Relaxed structures from a DFT study of Hf on La's site next to Sr on La's site in La2O3 (P-3m1); on the O site with 4 La at 2.37 to 2.45 Å

They can include metastable forms, forms that only their symmetry keeps from distorting, and reference structures, such as a clean host or a free molecule. Many lattices were held, and may come from another functional. Learned potentials proposed many of the starting structures, and made any amorphous part.

A supercell with the defect (1 Hf, 46 La, 72 O and 1 Sr atoms, charge -2), relaxed in r2SCAN:
120
Lattice="0 13.6321 0 11.8057 -6.816 0 0 -6.816 -12.254" pbc="T T T"
O 0.065 0.053 -12.191
O 3.869 0.207 -12.156
O 5.927 3.378 -12.187
O 7.981 -6.962 -12.116
O 9.777 -3.54 -12.111
O 7.763 -0.004 -12.113
La 9.886 -7.986 -10.763
La 7.878 -4.652 -10.792
La 11.748 -4.503 -10.75
La 9.705 -1.234 -10.812
La 5.842 -1.121 -10.81
La 6.035 -8.038 -10.726
La 0.035 -4.56 -10.703
La 3.912 -4.546 -10.738
La 1.963 -0.944 -10.718
La 7.862 2.157 -10.733
La 3.944 2.344 -10.726
La 1.969 5.762 -10.745
O 7.791 -2.358 -10.186
O 3.831 -2.241 -10.153
O 11.783 -2.209 -10.185
O 7.937 -9.202 -10.093
O 5.859 -5.774 -10.146
O 9.863 -5.732 -10.067
O 0.105 -2.269 -10.104
O 9.874 1.056 -10.144
O 3.964 4.642 -10.082
O 5.865 1.134 -10.035
O 1.957 1.273 -10.048
O 1.976 -5.619 -9.934
O 9.833 -8.015 -8.366
O 7.844 -4.605 -8.351
O 5.916 -1.192 -8.419
O 9.755 -1.19 -8.392
O 5.984 -7.995 -8.29
O 3.993 -4.525 -8.28
O 11.767 -4.504 -8.268
O 1.957 -1.01 -8.25
O 7.896 2.184 -8.285
O 1.95 5.75 -8.342
O 11.757 -11.361 -8.228
O 3.948 2.324 -8.161
La 7.837 -2.335 -7.678
La 3.921 -2.234 -7.673
La 11.804 -2.215 -7.688
La 9.818 -5.751 -7.638
La 5.905 -5.729 -7.64
La -0.001 -2.247 -7.625
La 5.907 1.041 -7.621
La 9.834 1.059 -7.634
La 1.948 1.244 -7.555
La 7.92 4.463 -7.599
La 3.9 4.638 -7.629
La 1.991 8.011 -7.596
O 1.852 3.725 -6.273
O 11.558 -6.899 -6.206
O 2.005 -3.355 -6.199
O 4.218 -0.217 -6.234
O 7.87 -0.165 -6.16
O 3.936 6.843 -6.214
O 7.948 -6.812 -6.107
O 5.954 -3.434 -6.089
O 9.771 -3.419 -6.083
O 11.703 -0.077 -6.14
O 9.812 3.448 -6.1
O 6.008 3.42 -6.048
O 2.016 1.18 -4.987
La 1.984 -1.104 -4.702
La 0.009 2.28 -4.72
La 4.064 2.324 -4.696
La 9.88 -7.937 -4.555
La 7.892 -4.576 -4.583
La 3.961 -4.549 -4.628
La 5.91 -1.214 -4.617
La 9.803 -1.159 -4.594
La 11.759 2.307 -4.581
La 1.887 5.689 -4.64
La 7.79 2.32 -4.503
La 5.916 5.579 -4.519
O 3.811 4.599 -4.063
O 0.06 -2.257 -4.011
O 5.897 0.991 -4.003
O 9.817 1.123 -3.952
O 1.967 7.979 -4.02
O 9.895 -5.641 -3.891
O 3.882 -2.278 -3.939
O 7.876 -2.313 -3.859
O 11.769 -2.329 -3.915
O 7.97 4.598 -3.887
O 5.909 7.936 -3.946
O 3.501 2.03 -2.371
O 2.01 -0.698 -2.323
O 0.341 2.072 -2.32
O 0.025 9.062 -2.174
O 3.931 9.148 -2.204
O 7.925 -4.574 -2.093
O 9.89 -1.185 -2.115
O 1.962 5.656 -2.117
O 5.815 5.767 -2.058
O 5.864 -1.135 -2.04
O 7.905 2.148 -2.047
O 9.792 5.723 -1.983
La 3.828 -2.187 -1.556
La 5.748 1.253 -1.623
La 3.956 4.352 -1.65
La 9.963 -5.673 -1.525
La 7.876 -2.272 -1.473
La 9.899 1.113 -1.499
La 0.054 4.425 -1.542
La 7.76 4.476 -1.517
La 1.989 7.966 -1.532
La 5.883 8.002 -1.494
Sr 0.092 11.431 -1.519
Hf 1.946 1.133 -1.321
O 10.048 -3.486 -0.084
O 0.386 0.281 -0.091
O 3.511 0.256 -0.106
O 1.96 2.967 -0.146
O 5.719 3.322 -0.067
O 2.106 10.363 -0.053
